First-principles data

1. amorphous InGaZnO4 quenched at 3 K/ps, O atom (bonded to 1 In, 1 Ga and 1 Zn; 3.64 Å from the defect) at an O vacancy (charge +2; the missing O was bonded to 2 In and 2 Zn; nearest metals Zn at 2.1 Å, In at 2.2 Å, In at 2.3 Å, Zn at 2.5 Å and Ga at 2.7 Å): r²SCAN (remark: not checked against measurements; a learned potential made the glass; includes a lasting rearrangement of the glass; without the cell's charged background, about 0.2 eV higher per unit of positive charge; with the core hole its sign may differ) initial-state contribution to the O 1s binding energy shift from the average over O atoms in the defect-free film -0.22 eV, initial-state O 1s core-level shift (CLS) from the same atom's binding energy in the pristine structure 0.39 eV
2. amorphous oxide of In and Ga in the atomic ratio 1:2, O atom (bonded to 2 In and 2 Ga; 3.86 Å from the defect) at interstitial H (charge +1; as a hydroxyl; nearest metals Ga at 2.2 Å, Ga at 2.4 Å, Ga at 2.7 Å, Ga at 2.7 Å and Ga at 2.8 Å): r²SCAN (remark: not checked against measurements; a learned potential made the glass; includes a lasting rearrangement of the glass; without the cell's charged background, about 0.2 eV higher per unit of positive charge; with the core hole its sign may differ) initial-state contribution to the O 1s binding energy shift from the average over O atoms in the defect-free film -0.09 eV, initial-state O 1s core-level shift (CLS) from the same atom's binding energy in the pristine structure -0.05 eV
3. a-InGaZnO (In:Ga:Zn = 2:3:1), O atom (bonded to 1 In and 2 Ga; 2.98 Å from the defect) at an O vacancy (charge +2; the missing O was bonded to 1 In and 2 Ga; nearest metals Ga at 1.9 Å, Ga at 2.3 Å, In at 2.5 Å, In at 3.0 Å and Ga at 3.2 Å): r²SCAN (remark: not checked against measurements; a learned potential made the glass; without the cell's charged background, about 0.2 eV higher per unit of positive charge; with the core hole its sign may differ) initial-state contribution to the O 1s binding energy shift from the average over O atoms in the defect-free film 0.20 eV, initial-state O 1s core-level shift (CLS) from the same atom's binding energy in the pristine structure 0.69 eV
4. amorphous oxide of In and Zn in the atomic ratio 1:5, O atom (bonded to 4 Zn; 2.62 Å from the defect) at interstitial H (charge -1; as H on metal; nearest metals Zn at 1.6 Å, Zn at 1.6 Å, Zn at 2.6 Å, Zn at 2.7 Å and Zn at 2.9 Å): r²SCAN (remark: not checked against measurements; a learned potential made the glass; the structure isn't a minimum in HSE06; usually not the lowest form at this charge; includes a lasting rearrangement of the glass; without the cell's charged background, about 0.2 eV higher per unit of positive charge; with the core hole its sign may differ) initial-state contribution to the O 1s binding energy shift from the average over O atoms in the defect-free film -0.04 eV, initial-state O 1s core-level shift (CLS) from the same atom's binding energy in the pristine structure -0.12 eV
5. amorphous In-Ga-Zn oxide (In:Ga:Zn = 1:2:1), O atom (bonded to 2 In and 2 Zn; 2.87 Å from the defect) at an O vacancy holding two H (charge 0; as two H on metals; the missing O was bonded to 2 Ga and 1 Zn; nearest metals Zn at 1.7 Å, Ga at 1.9 Å, Ga at 2.1 Å, Ga at 3.1 Å and Zn at 3.3 Å): r²SCAN (remark: not checked against measurements; a learned potential made the glass; with the core hole its sign may differ) initial-state contribution to the O 1s binding energy shift from the average over O atoms in the defect-free film -0.18 eV, initial-state O 1s core-level shift (CLS) from the same atom's binding energy in the pristine structure 0.02 eV
6. amorphous oxide of In and Zn in the atomic ratio 2:1, O atom (bonded to 3 In and 1 Zn; 3.18 Å from the defect) at two interstitial H from a split H2 (charge 0; as one H on metal and a hydroxyl; the metals nearest to either H are Zn at 1.6 Å, Zn at 2.4 Å, In at 2.5 Å, Zn at 2.6 Å and In at 2.7 Å): r²SCAN (remark: not checked against measurements; a learned potential made the glass; with the core hole its sign may differ) initial-state contribution to the O 1s binding energy shift from the average over O atoms in the defect-free film -0.06 eV, initial-state O 1s core-level shift (CLS) from the same atom's binding energy in the pristine structure -0.06 eV
7. amorphous In-Ga oxide (In:Ga = 1:5), O atom (bonded to 2 In and 1 Ga; 3.14 Å from the defect) at an O vacancy (charge 0; the missing O was bonded to 1 In and 2 Ga; nearest metals In at 1.8 Å, Ga at 1.8 Å, Ga at 3.0 Å, Ga at 3.1 Å and Ga at 3.5 Å): r²SCAN (remark: not checked against measurements; a learned potential made the glass; with the core hole its sign may differ) initial-state contribution to the O 1s binding energy shift from the average over O atoms in the defect-free film -0.30 eV, initial-state O 1s core-level shift (CLS) from the same atom's binding energy in the pristine structure -0.03 eV
8. amorphous oxide of Ga and Zn in the atomic ratio 1:2, O atom (bonded to 3 Zn; 2.64 Å from the defect) at an O vacancy holding one H (charge -1; as H on metal; the missing O was bonded to 1 Ga and 3 Zn; nearest metals Zn at 1.3 Å, Ga at 1.7 Å, Zn at 2.0 Å, Zn at 2.1 Å and Zn at 3.2 Å): r²SCAN (remark: not checked against measurements; a learned potential made the glass; it may ionize in a larger cell; metals trap two of the electrons, and in HSE06 such forms are almost never as stable as charge +1; without the cell's charged background, about 0.2 eV higher per unit of positive charge; with the core hole its sign may differ) initial-state contribution to the O 1s binding energy shift from the average over O atoms in the defect-free film -0.64 eV, initial-state O 1s core-level shift (CLS) from the same atom's binding energy in the pristine structure -0.11 eV
9. amorphous oxide of In and Ga in the atomic ratio 1:1, O atom (bonded to 2 In and 1 Ga; 3.32 Å from the defect) at an O vacancy with one H 3.7 Å away (charge -1; as H on metal; the missing O was bonded to 1 In and 2 Ga; the metals nearest to the vacant site are In at 1.5 Å, In at 2.0 Å, In at 2.4 Å, In at 3.3 Å and Ga at 3.3 Å): r²SCAN (remark: not checked against measurements; a learned potential made the glass; it may ionize in a larger cell; metals trap two of the electrons, and in HSE06 such forms are almost never as stable as charge +1; without the cell's charged background, about 0.2 eV higher per unit of positive charge; with the core hole its sign may differ) initial-state contribution to the O 1s binding energy shift from the average over O atoms in the defect-free film -0.16 eV, initial-state O 1s core-level shift (CLS) from the same atom's binding energy in the pristine structure -0.12 eV
10. a-InGaZnO (In:Ga:Zn = 1:3:6), O atom (bonded to 1 Ga and 2 Zn; 3.38 Å from the defect) at interstitial H (charge -1; as H on metal; nearest metals Zn at 1.7 Å, Zn at 1.7 Å, Ga at 2.9 Å, Zn at 3.1 Å and Ga at 3.4 Å): r²SCAN (remark: not checked against measurements; a learned potential made the glass; usually not the lowest form at this charge; without the cell's charged background, about 0.2 eV higher per unit of positive charge; with the core hole its sign may differ) initial-state contribution to the O 1s binding energy shift from the average over O atoms in the defect-free film -0.60 eV, initial-state O 1s core-level shift (CLS) from the same atom's binding energy in the pristine structure 0.22 eV
11. a-InGaZnO (In:Ga:Zn = 1:4:1), O atom (bonded to 1 Ga and 2 Zn; 3.16 Å from the defect) at an O vacancy holding two H (charge 0; as two H on metals; the missing O was bonded to 3 Ga and 1 Zn; nearest metals Ga at 1.7 Å, Ga at 2.0 Å, Ga at 2.4 Å, Zn at 2.7 Å and Ga at 3.5 Å): r²SCAN (remark: not checked against measurements; a learned potential made the glass; with the core hole its sign may differ) initial-state contribution to the O 1s binding energy shift from the average over O atoms in the defect-free film -0.83 eV, initial-state O 1s core-level shift (CLS) from the same atom's binding energy in the pristine structure 0.01 eV
12. a-InGaZnO (In:Ga:Zn = 2:1:3), O atom (bonded to 2 In, 1 Ga and 1 Zn; 3.83 Å from the defect) at interstitial H (charge -1; as H on metal; nearest metals Zn at 1.6 Å, In at 1.9 Å, Zn at 2.4 Å, Zn at 2.5 Å and Ga at 2.9 Å): r²SCAN (remark: not checked against measurements; a learned potential made the glass; usually not the lowest form at this charge; without the cell's charged background, about 0.2 eV higher per unit of positive charge; with the core hole its sign may differ) initial-state contribution to the O 1s binding energy shift from the average over O atoms in the defect-free film -0.64 eV, initial-state O 1s core-level shift (CLS) from the same atom's binding energy in the pristine structure -0.13 eV
13. amorphous In-Ga-Zn oxide (In:Ga:Zn = 1:1:2), O atom (bonded to 3 In and 1 Zn; 2.63 Å from the defect) at an O vacancy holding two H (charge 0; as two H on metals; the missing O was bonded to 1 In, 1 Ga and 2 Zn; nearest metals In at 2.1 Å, Zn at 2.1 Å, Zn at 2.1 Å, Ga at 2.5 Å and Zn at 3.4 Å): r²SCAN (remark: not checked against measurements; a learned potential made the glass; with the core hole its sign may differ) initial-state contribution to the O 1s binding energy shift from the average over O atoms in the defect-free film 0.10 eV, initial-state O 1s core-level shift (CLS) from the same atom's binding energy in the pristine structure -0.24 eV
14. a-InGaZnO (In:Ga:Zn = 5:1:6), O atom (bonded to 1 In, 1 Ga and 1 Zn; 3.14 Å from the defect) at an O vacancy (charge +2; the missing O was bonded to 2 In and 1 Ga; nearest metals Ga at 1.8 Å, In at 2.4 Å, In at 2.6 Å, Zn at 3.2 Å and In at 3.5 Å): r²SCAN (remark: not checked against measurements; a learned potential made the glass; without the cell's charged background, about 0.2 eV higher per unit of positive charge; with the core hole its sign may differ) initial-state contribution to the O 1s binding energy shift from the average over O atoms in the defect-free film -0.25 eV, initial-state O 1s core-level shift (CLS) from the same atom's binding energy in the pristine structure -0.01 eV
15. a-InGaZnO (In:Ga:Zn = 4:1:1), O atom (bonded to 4 In; 3.93 Å from the defect) at an O vacancy holding two H (charge 0; as two H on metals; the missing O was bonded to 3 In and 1 Zn; nearest metals In at 2.2 Å, Zn at 2.2 Å, In at 2.3 Å, In at 2.5 Å and Ga at 3.2 Å): r²SCAN (remark: not checked against measurements; a learned potential made the glass; with the core hole its sign may differ) initial-state contribution to the O 1s binding energy shift from the average over O atoms in the defect-free film 0.16 eV, initial-state O 1s core-level shift (CLS) from the same atom's binding energy in the pristine structure 0.02 eV
16. amorphous Ga2O3, O atom (bonded to 4 Ga; to 3 Ga without the defect; 2.76 Å from the defect) at an O vacancy holding one H (charge -1; as H on metal; the missing O was bonded to 3 Ga; nearest metals Ga at 1.6 Å, Ga at 1.9 Å, Ga at 2.1 Å, Ga at 3.2 Å and Ga at 3.4 Å): r²SCAN (remark: not checked against measurements; a learned potential made the glass; metals trap two of the electrons; without the cell's charged background, about 0.2 eV higher per unit of positive charge; with the core hole its sign may differ) initial-state contribution to the O 1s binding energy shift from the average over O atoms in the defect-free film 0.31 eV, initial-state O 1s core-level shift (CLS) from the same atom's binding energy in the pristine structure -0.16 eV
17. amorphous In-Ga oxide (In:Ga = 2:1), O atom (bonded to 3 In and 1 Ga; 3.85 Å from the defect) at interstitial H (charge -1; as a hydroxyl; nearest metals In at 2.5 Å, Ga at 2.7 Å, In at 2.8 Å, In at 2.8 Å and Ga at 2.9 Å): r²SCAN (remark: not checked against measurements; a learned potential made the glass; it may ionize in a larger cell; metals trap two of the electrons, and in HSE06 such forms are almost never as stable as charge +1; includes a lasting rearrangement of the glass; without the cell's charged background, about 0.2 eV higher per unit of positive charge; with the core hole its sign may differ) initial-state contribution to the O 1s binding energy shift from the average over O atoms in the defect-free film 0.22 eV, initial-state O 1s core-level shift (CLS) from the same atom's binding energy in the pristine structure 0.08 eV
18. amorphous oxide of In and Zn in the atomic ratio 5:1, O atom (bonded to 3 In; 2.35 Å from the defect) at interstitial H (charge +1; as a hydroxyl; nearest metals Zn at 2.3 Å, In at 2.4 Å, In at 2.4 Å, In at 2.6 Å and In at 3.7 Å): r²SCAN (remark: not checked against measurements; a learned potential made the glass; without the cell's charged background, about 0.2 eV higher per unit of positive charge; with the core hole its sign may differ) initial-state contribution to the O 1s binding energy shift from the average over O atoms in the defect-free film 0.18 eV, initial-state O 1s core-level shift (CLS) from the same atom's binding energy in the pristine structure 0.17 eV
19. amorphous Ga-Zn oxide (Ga:Zn = 1:5), O atom (bonded to 1 Ga and 2 Zn; 3.13 Å from the defect) at interstitial H (charge -1; as H on metal; nearest metals Zn at 1.6 Å, Zn at 1.7 Å, Zn at 2.8 Å, Zn at 3.1 Å and Zn at 3.2 Å): r²SCAN (remark: not checked against measurements; a learned potential made the glass; usually not the lowest form at this charge; includes a lasting rearrangement of the glass; without the cell's charged background, about 0.2 eV higher per unit of positive charge; with the core hole its sign may differ) initial-state contribution to the O 1s binding energy shift from the average over O atoms in the defect-free film -0.41 eV, initial-state O 1s core-level shift (CLS) from the same atom's binding energy in the pristine structure 0.00 eV
20. a-InGaZnO (In:Ga:Zn = 3:2:1), O atom (bonded to 1 Ga and 2 Zn; 3.80 Å from the defect) at an O vacancy holding two H (charge +2; as one H on metal and a hydroxyl; the missing O was bonded to 2 In and 1 Ga; nearest metals In at 2.0 Å, In at 2.1 Å, Ga at 2.8 Å, Ga at 3.0 Å and Ga at 3.4 Å): r²SCAN (remark: not checked against measurements; a learned potential made the glass; without the cell's charged background, about 0.2 eV higher per unit of positive charge; with the core hole its sign may differ) initial-state contribution to the O 1s binding energy shift from the average over O atoms in the defect-free film -0.20 eV, initial-state O 1s core-level shift (CLS) from the same atom's binding energy in the pristine structure 0.00 eV
21. amorphous oxide of Ga and Zn in the atomic ratio 2:1, O atom (bonded to 2 Ga and 1 Zn; 3.11 Å from the defect) at interstitial H (charge -1; as a hydroxyl; nearest metals Ga at 2.5 Å, Ga at 2.7 Å, Ga at 3.1 Å, Ga at 3.3 Å and Ga at 3.3 Å): r²SCAN (remark: not checked against measurements; a learned potential made the glass; metals trap two of the electrons; includes a lasting rearrangement of the glass; without the cell's charged background, about 0.2 eV higher per unit of positive charge; with the core hole its sign may differ) initial-state contribution to the O 1s binding energy shift from the average over O atoms in the defect-free film -0.60 eV, initial-state O 1s core-level shift (CLS) from the same atom's binding energy in the pristine structure -1.30 eV
22. amorphous In-Zn oxide (In:Zn = 1:2), O atom (bonded to 1 In and 2 Zn; to 1 In and 3 Zn without the defect; 1.75 Å from the defect) at interstitial H (charge +1; as a hydroxyl; nearest metals Zn at 2.3 Å, Zn at 2.5 Å, Zn at 2.5 Å, In at 2.6 Å and Zn at 2.7 Å): r²SCAN (remark: not checked against measurements; a learned potential made the glass; without the cell's charged background, about 0.2 eV higher per unit of positive charge; with the core hole its sign may differ) initial-state contribution to the O 1s binding energy shift from the average over O atoms in the defect-free film -0.34 eV, initial-state O 1s core-level shift (CLS) from the same atom's binding energy in the pristine structure 0.19 eV
23. a-InGaZnO (In:Ga:Zn = 4:2:3), O atom (bonded to 2 In and 1 Ga; to 2 In, 1 Ga and 1 Zn without the defect; 2.51 Å from the defect) at an O vacancy (charge +2; the missing O was bonded to 4 In; nearest metals In at 2.3 Å, In at 2.5 Å, In at 2.6 Å, Zn at 3.2 Å and In at 3.4 Å): r²SCAN (remark: not checked against measurements; a learned potential made the glass; without the cell's charged background, about 0.2 eV higher per unit of positive charge; with the core hole its sign may differ) initial-state contribution to the O 1s binding energy shift from the average over O atoms in the defect-free film 0.11 eV, initial-state O 1s core-level shift (CLS) from the same atom's binding energy in the pristine structure -0.11 eV
24. amorphous oxide of Ga and Zn in the atomic ratio 5:1, O atom (bonded to 3 Ga; 3.27 Å from the defect) at an O vacancy holding one H (charge -1; as H on metal; the missing O was bonded to 2 Ga and 2 Zn; nearest metals Zn at 1.6 Å, Ga at 1.8 Å, Ga at 2.1 Å, Zn at 2.2 Å and Ga at 3.2 Å): r²SCAN (remark: not checked against measurements; a learned potential made the glass; metals trap two of the electrons; without the cell's charged background, about 0.2 eV higher per unit of positive charge; with the core hole its sign may differ) initial-state contribution to the O 1s binding energy shift from the average over O atoms in the defect-free film -0.45 eV, initial-state O 1s core-level shift (CLS) from the same atom's binding energy in the pristine structure -0.24 eV
25. a-InGaZnO (In:Ga:Zn = 1:1:4), O atom (bonded to 1 In and 3 Zn; 2.84 Å from the defect) at an O vacancy holding one H (charge +1; as H on metal; the missing O was bonded to 1 Ga and 2 Zn; nearest metals Ga at 1.8 Å, Zn at 2.1 Å, Zn at 2.8 Å, Zn at 3.2 Å and Zn at 3.3 Å): r²SCAN (remark: not checked against measurements; a learned potential made the glass; without the cell's charged background, about 0.2 eV higher per unit of positive charge; with the core hole its sign may differ) initial-state contribution to the O 1s binding energy shift from the average over O atoms in the defect-free film 0.50 eV, initial-state O 1s core-level shift (CLS) from the same atom's binding energy in the pristine structure 0.22 eV
26. a-InGaZnO (In:Ga:Zn = 2:1:2), O atom (bonded to 1 In and 3 Zn; 2.52 Å from the defect) at an O vacancy holding one H (charge -1; as H on metal; the missing O was bonded to 1 Ga and 3 Zn; nearest metals Zn at 1.7 Å, Ga at 2.1 Å, Zn at 2.5 Å, Zn at 2.8 Å and In at 2.8 Å): r²SCAN (remark: not checked against measurements; a learned potential made the glass; it may ionize in a larger cell; metals trap two of the electrons, and in HSE06 such forms are almost never as stable as charge +1; without the cell's charged background, about 0.2 eV higher per unit of positive charge; with the core hole its sign may differ) initial-state contribution to the O 1s binding energy shift from the average over O atoms in the defect-free film 0.17 eV, initial-state O 1s core-level shift (CLS) from the same atom's binding energy in the pristine structure 0.35 eV
27. amorphous In2O3, O atom (bonded to 4 In; 2.80 Å from the defect) at an O vacancy with one H 2.1 Å away (charge -1; as H on metal; the missing O was bonded to 3 In; the metals nearest to the vacant site are In at 1.6 Å, In at 1.8 Å, In at 2.1 Å, In at 3.6 Å and In at 3.8 Å): r²SCAN (remark: not checked against measurements; a learned potential made the glass; it may ionize in a larger cell; metals trap two of the electrons, and in HSE06 such forms are almost never as stable as charge +1; without the cell's charged background, about 0.2 eV higher per unit of positive charge; with the core hole its sign may differ) initial-state contribution to the O 1s binding energy shift from the average over O atoms in the defect-free film 0.11 eV, initial-state O 1s core-level shift (CLS) from the same atom's binding energy in the pristine structure -0.22 eV
28. amorphous In-Ga-Zn oxide (In:Ga:Zn = 10:1:1), O atom (bonded to 2 In and 1 Zn; 2.89 Å from the defect) at an O vacancy with one H 2.6 Å away (charge -1; as H on metal; the missing O was bonded to 3 In; the metals nearest to the vacant site are In at 1.9 Å, In at 2.2 Å, In at 2.3 Å, In at 2.9 Å and Zn at 3.2 Å): r²SCAN (remark: not checked against measurements; a learned potential made the glass; it may ionize in a larger cell; metals trap two of the electrons, and in HSE06 such forms are almost never as stable as charge +1; without the cell's charged background, about 0.2 eV higher per unit of positive charge; with the core hole its sign may differ) initial-state contribution to the O 1s binding energy shift from the average over O atoms in the defect-free film -0.24 eV, initial-state O 1s core-level shift (CLS) from the same atom's binding energy in the pristine structure 0.08 eV
29. amorphous oxide of In and Ga in the atomic ratio 3:1, O atom (neighbours In at 2.08 Å (which has 6 O), In at 2.09 Å (6 O), In at 2.19 Å (6 O); 2.63 Å from the defect) at interstitial H (charge -1; as H on metal; nearest metals In at 1.8 Å, Ga at 2.1 Å, In at 2.7 Å, In at 2.9 Å and In at 3.3 Å): r²SCAN (remark: not checked against measurements; a learned potential made the glass; usually not the lowest form at this charge; without the cell's charged background, about 0.2 eV higher per unit of positive charge; with the core hole its sign may differ) initial-state contribution to the O 1s binding energy shift from the average over O atoms in the defect-free film -0.85 eV, initial-state O 1s core-level shift (CLS) from the same atom's binding energy in the pristine structure -0.46 eV
30. amorphous In-Ga-Zn oxide (In:Ga:Zn = 3:1:2), O atom (bonded to 2 In and 1 Ga; 2.78 Å from the defect) at an O vacancy with one H 2.0 Å away (charge -1; as H on metal; the missing O was bonded to 3 In; the metals nearest to the vacant site are In at 1.7 Å, In at 1.7 Å, In at 2.2 Å, Ga at 3.6 Å and Ga at 3.6 Å): r²SCAN (remark: not checked against measurements; a learned potential made the glass; metals trap two of the electrons, and in HSE06 such forms are almost never as stable as charge +1; without the cell's charged background, about 0.2 eV higher per unit of positive charge; with the core hole its sign may differ) initial-state contribution to the O 1s binding energy shift from the average over O atoms in the defect-free film -0.18 eV, initial-state O 1s core-level shift (CLS) from the same atom's binding energy in the pristine structure 0.01 eV
31. amorphous oxide of In and Zn in the atomic ratio 1:1, O atom (neighbours Zn at 1.93 Å (which has 4 O), Zn at 1.94 Å (3 O), Zn at 2.15 Å (4 O), In at 2.22 Å (5 O); 2.66 Å from the defect) at an O vacancy holding one H (charge +1; as H on metal; the missing O was bonded to 1 In and 3 Zn; nearest metals In at 1.8 Å, Zn at 2.1 Å, Zn at 2.3 Å, Zn at 3.1 Å and Zn at 3.3 Å): r²SCAN (remark: not checked against measurements; a learned potential made the glass; includes a lasting rearrangement of the glass; without the cell's charged background, about 0.2 eV higher per unit of positive charge; with the core hole its sign may differ) initial-state contribution to the O 1s binding energy shift from the average over O atoms in the defect-free film 0.15 eV, initial-state O 1s core-level shift (CLS) from the same atom's binding energy in the pristine structure 0.65 eV